formula; symmetry; case; theory; computed band gap [eV]
HfSSe; C2/m; at a pressure of 4.5 GPa; LDA; 0.0